| formula | space group | case | theory | remark | result |
|---|---|---|---|---|---|
| ordered Al0.5In0.5GaS2Se | No. 1 | +1.6% uniaxial strain along [010] | DD-RSH-CAM | - | theoretical energy gap 2.10 eV |
| ordered WGe0.5Si1.5 | No. 5 | - | DFT-LDA | - | DOS within ~0.2 eV of E_F 0.363 states/eV per atom |
| Co3Cu intermetallic | No. 71 | - | GGA-PBEsol | - | volume 10.6 Å³/atom |
| Mg3BN3 (magnesium boron nitride) | No. 123 | - | GGA-PBEsol | - | lowest ω_opt(Γ) (< 0 if imaginary) 144.8 1/cm |
| SnSi3Ge4 | P3m1 | - | r2SCAN+SOC | - | ΔE_f 0.08 eV per atom |
| CsNaZn2P2 | P-3m1 | - | HSE06 hybrid DFT | - | theoretical smallest valence-to-conduction band gap at the same k-point 1.592 eV |
| beryllium mercury cadmium selenide BeHgCdSe3 | No. 44 | - | HSE06 hybrid DFT | - | theoretical smallest valence-to-conduction band gap at the same k-point 1.325 eV; hole eff. mass (directional harmonic avg.) 0.259 m0 |
| BaSrCrTaO6 | F-43m | at 6 GPa | r2SCAN meta-GGA | not the ground state | magnetization M 0.30 μB/atom |
| MgCu2Al3 intermetallic | No. 123 | - | HSEsol | - | theoretical energy gap 0.00 eV |
| Hf4Fe intermetallic | No. 87 | at 6 GPa | GGA-PBEsol | - | volume 18.0 Å³/atom |
| AgAsCl6Fr2 | No. 225 | +2.4% biaxial strain in the (001) plane | PBEsol+SOC | - | volume 28.4 Å³/atom |
| rubidium manganese iodide Rb2MnI4 | No. 139 | -1.5% biaxial strain in the (001) plane | GGA-PBEsol | - | highest Γ-point phonon frequency of the simulation cell 161.4 1/cm; largest on-site spin moment 4.318 μB; energy relative to the unstrained structure 1.700 meV atom⁻¹; ⟨σ_∥⟩ (tension positive) -0.461 GPa |
| Mg3S2Se | No. 71 | - | RPA@r2SCAN | - | ΔE_f -1.71 eV per atom |
| potassium magnesium rhodium chloride KMgRhCl6 | No. 149 | - | PET-OMAD-S (machine-learned potential) | - | G_H 9.29 GPa; E_VRH 24.37 GPa; C11 43.96 GPa; C12 18.72 GPa; C13 13.66 GPa; C33 24.69 GPa |
| C3GeMoTi | No. 156 | on the lattice of TiMoSiC3 | r2SCAN meta-GGA | - | average nearest-neighbor distance 1.975 Å; Ge-site bond length averaged over the 4 nearest neighbours 1.984 Å |
| Mg4Cd2Te3S3 | P1 | - | r2SCAN meta-GGA | - | theoretical smallest valence-to-conduction band gap at the same k-point 2.156 eV |